Simulation summary

rutile SnO2, point defect Au_{i} / HSE06 + a hydrogenic model with r²SCAN's band mass (remark: a lower state may be missing; spin-orbit coupling matters here, and is left out; less sure for a partly filled d or f shell; the host's gap may be too narrow; this method missed its lab check) / (1+/0) charge transition level above the VBM 2.84 eV / donor ionization energy (1+/0) 0.03 eV
low quartz (SiO2), point defect Ir_{i}, in its lowest form at each charge / hybrid DFT (HSE06) (remark: not checked against measurements) / (2+/1+) charge transition level above the VBM 2.53 eV
zinc-blende BP (F-43m), interstitial Ru / r²SCAN with HSE06 band edges (remark: a lower state may be missing; less sure for a partly filled d or f shell) / (1+/0) charge transition level above the VBM 0.78 eV / donor ionization energy (1+/0) 1.19 eV / acceptor ionization energy (0/1-) 1.71 eV / (0/1-) charge transition level below the CBM 0.25 eV
substitutional defect Bi_S in an unsupported 2H-WS2 sheet one monolayer thick / hybrid DFT (HSE06) (remark: a charge is only barely stable; such values missed their lab check) / (1+/0) charge transition level above the VBM 0.05 eV / donor ionization energy (1+/0) 2.32 eV / ε(+1/0) vs. vacuum -6.07 eV
trigonal LiNbO3, point defect P_{i} / DD-RSH-CAM (remark: a lower state may be missing; this method missed its lab check) / (3+/2+) charge transition level above the VBM 5.07 eV / (3+/2+) charge transition level below the CBM 1.22 eV
Bi atom adsorbed on the surface of a freestanding 1T-ZrS2 monolayer / r²SCAN+rVV10 (remark: such values missed their lab check) / (2+/1+) charge transition level above the VBM 0.73 eV / (2+/1+) charge transition level below the CBM 0.80 eV / ε(+2/+1) vs. vacuum -6.07 eV / (1+/0) charge transition level above the VBM 1.22 eV / donor ionization energy (1+/0) 0.32 eV / ε(+1/0) vs. vacuum -5.58 eV
cubic BAs (F-43m, No. 216), point defect Fe_{B} / G₀W₀@r²SCAN + r²SCAN relaxation energies (remark: less sure for a partly filled d or f shell; not converged with the cell's size; not checked against measurements) / (1+/0) charge transition level above the VBM 0.66 eV
paratellurite (TeO2), point defect Zn_{i} / r²SCAN with HSE06 band edges (remark: a lower state may be missing; the host's gap may be too narrow; the carriers probably lie mostly on the host's atoms) / (2+/0) charge transition level above the VBM 2.61 eV / (2+/0) charge transition level below the CBM 1.55 eV
bixbyite In2O3 (Ia-3, No. 206), point defect Ni_{In}, on the In site with 6 O neighbours at a mean 2.18 Å, net spin 1 μB at charge 0 and 2 μB at charge -1 / DD-r²SCAN / acceptor ionization energy (0/1-) 1.60 eV / (0/1-) charge transition level below the CBM 1.92 eV
3C-SiC (F-43m), Ba on C's site / hybrid DFT (HSE06) (remark: may be too deep; a less sure level) / (2+/1+) charge transition level above the VBM 1.65 eV / (2+/1+) charge transition level below the CBM 0.58 eV
β-Si3N4 (P63/m), Rh on Si's site / hybrid DFT (HSE06) (remark: less sure for a partly filled d or f shell; the host's gap may be too narrow) / (2-/4-) charge transition level above the VBM 4.69 eV / (2-/4-) charge transition level below the CBM 1.07 eV
zinc-blende GaP (F-43m), N on P's site / DD-RSH-CAM / acceptor ionization energy (0/1-) 2.16 eV / (0/1-) charge transition level below the CBM 0.16 eV [experimental value: GaP (F-43m): defect level below the conduction band = 0.01 eV (for N, isoelectronic trap (acceptor-like), N on P site)]
diamond-cubic Ge, point defect Cu_{Ge}, in its lowest form at each charge / DD-r²SCAN (remark: the spin is unsure) / (1-/2-) charge transition level above the VBM 0.35 eV / pressure coefficient of ε(-1/-2) − EV 15 meV/GPa / ∂(E_CBM − ε(-1/-2))/∂P 34 meV/GPa [experimental value: Ge (Fd-3m): defect level above the valence band = 330 meV, or 0.33 eV (single crystal, for Cu, acceptor, -/-- transition)]
yttrium interstitial in amorphous Si4O5N2, mean over cells' lowest sites / r²SCAN+rVV10 on r²SCAN geometries (remark: not checked against measurements; a learned potential made the glass) / (3+/1+) charge transition level above the VBM 0.85 eV
HfZrO4 (Pc), W on Hf's site, net spin 2 μB at charge 0 and 3 μB at charge -1 / HISS (remark: this method missed its lab check) / acceptor ionization energy (0/1-) 5.36 eV / (0/1-) charge transition level below the CBM 1.13 eV
2H-WSe2, point defect Ru_{W} / DD-RSH-CAM (remark: less sure for a partly filled d or f shell; a lower state may be missing) / acceptor ionization energy (0/1-) 1.27 eV / (0/1-) charge transition level below the CBM 0.24 eV
WO3 (P21/c), Hf on W's site / r²SCAN with HSE06 band edges (remark: spin-orbit coupling matters here, and is left out; less sure for a partly filled d or f shell; the host's gap is unsure) / (2+/1+) charge transition level above the VBM 0.71 eV / (2+/1+) charge transition level below the CBM 2.40 eV
an adatom of Ti on free-standing monolayer antimonene (buckled honeycomb) / r²SCAN+rVV10 (remark: such values missed their lab check) / (1+/0) charge transition level above the VBM 0.32 eV / donor ionization energy (1+/0) 1.19 eV / ε(+1/0) vs. vacuum -4.75 eV / acceptor ionization energy (0/1-) 1.17 eV / (0/1-) charge transition level below the CBM 0.33 eV / ε(0/-1) vs. vacuum -3.90 eV
alpha-MoTe2, point defect Ru_{Mo} / G₀W₀@r²SCAN + r²SCAN+rVV10 relaxation energies (remark: less sure for a partly filled d or f shell; a lower state may be missing; not converged with the cell's size; not checked against measurements) / acceptor ionization energy (0/1-) 0.97 eV
NH3 at an sulfur site in freestanding monolayer 2H-MoS2 / dielectric-dependent range-separated hybrid r²SCAN (remark: the same atoms are lower as another defect; such values missed their lab check) / (1+/0) charge transition level above the VBM 0.73 eV / donor ionization energy (1+/0) 2.02 eV / ε(+1/0) vs. vacuum -5.92 eV / acceptor ionization energy (0/1-) 2.19 eV / (0/1-) charge transition level below the CBM 0.56 eV / ε(0/-1) vs. vacuum -4.47 eV
monoclinic HfO2, Ti_{Hf}–F_{O} complex, in its lowest form at each charge / DD-r²SCAN (remark: not checked against measurements) / acceptor ionization energy (0/1-) 5.34 eV / pressure coefficient of ε(0/-1) − EV 37 meV/GPa / ∂(E_CBM − ε(0/-1))/∂P -29 meV/GPa
tetragonal GeSi3 (P-4m2, No. 115), point defect Zn_{Ge}, an ordered alloy / hybrid DFT (HSE06) (remark: may be too deep; this method missed its lab check) / acceptor ionization energy (0/1-) 0.25 eV / (0/1-) charge transition level below the CBM 0.68 eV / (1-/2-) charge transition level above the VBM 0.61 eV / (1-/2-) charge transition level below the CBM 0.31 eV
interstitial Ni in a-SiN:H with 20 at.% H, mean over cells' lowest sites / HSE06 on r²SCAN geometries (remark: not checked against measurements; the glass is a bond-switching model; the guest binds to a flaw of the glass in some cells; charge or spin leaves the guest in some cells; inside a band) / (3+/2+) charge transition level above the VBM -0.35 eV
MgO (Fm-3m), vacancy of O, in its lowest form at each charge / DFT (r2SCAN) (remark: not checked against measurements) / (2+/1+) charge transition level above the VBM 1.78 eV / pressure coefficient of ε(+2/+1) − EV -24 meV/GPa / ∂(E_CBM − ε(+2/+1))/∂P 85 meV/GPa
InGaZnO4 (P2/m), Mg on Zn's site next to interstitial O, with its cations ordered, in its lowest form at each charge / hybrid DFT (HSE06) (remark: the pair may not be bound; not checked against measurements) / (0/2-) charge transition level above the VBM 2.68 eV / pressure coefficient of ε(0/-2) − EV -9 meV/GPa / ∂(E_CBM − ε(0/-2))/∂P 32 meV/GPa
fluorite CaF2, point defect Na_{Ca} / r²SCAN with HSE06 band edges + a polaron self-interaction correction (remark: the host's gap may be too narrow; this method missed its lab check) / acceptor ionization energy (0/1-) 2.62 eV / (0/1-) charge transition level below the CBM 6.83 eV
c-Si, substitutional vanadium impurity / DD-RSH-CAM (remark: not converged with the cell's size; less sure for a partly filled d or f shell; this method missed its lab check) / acceptor ionization energy (0/1-) 0.51 eV / (0/1-) charge transition level below the CBM 0.57 eV
interstitial Zr inside the layer in free-standing monolayer 1T-ZrSe2 / r²SCAN+rVV10 (remark: a shallow level, mostly set by the cell's size; depends on the cell's size; such values missed their lab check) / (2+/1+) charge transition level above the VBM 0.45 eV / (2+/1+) charge transition level below the CBM 0.39 eV / ε(+2/+1) vs. vacuum -5.54 eV
alpha-AlF3 (R-3c, No. 167), point defect Ru_{Al} / r²SCAN with HSE06 band edges (remark: less sure for a partly filled d or f shell; an unsure finite-size correction; the host's gap may be too narrow) / (2+/1+) charge transition level above the VBM 1.79 eV / (2+/1+) charge transition level below the CBM 8.73 eV
ZnTe (F-43m), Si on Zn's site / r²SCAN+rVV10 with HSE06 band edges (remark: spin-orbit coupling matters here, and is left out; a charge may not be stable) / (2+/1+) charge transition level above the VBM 0.88 eV / (2+/1+) charge transition level below the CBM 1.44 eV / (1+/0) charge transition level above the VBM 1.06 eV / donor ionization energy (1+/0) 1.26 eV
monolayer penta-PdSe2 (free-standing) containing F_Se / r²SCAN+rVV10 (remark: such values missed their lab check) / acceptor ionization energy (0/1-) 1.31 eV / (0/1-) charge transition level below the CBM 0.30 eV / ε(0/-1) vs. vacuum -4.30 eV
alpha-Al2O3 (R-3c), H on O's site / DD-RSH-CAM (remark: the carriers may be the host's own; a charge may not be stable; the host's gap may be too wide; this method missed its lab check) / (1+/0) charge transition level above the VBM 8.35 eV / donor ionization energy (1+/0) 1.63 eV / acceptor ionization energy (0/1-) 8.42 eV / (0/1-) charge transition level below the CBM 1.56 eV